DFT results

Compound, Method, Remark, Schottky barrier to the conduction band [eV], Schottky barrier to the valence band [eV]
film of molybdenum(111) on germanium selenide (100), r²SCAN+rVV10 with HSE06 band edges, this method failed a lab check: a barrier's change between two metals on one substrate, 0.476, 0.856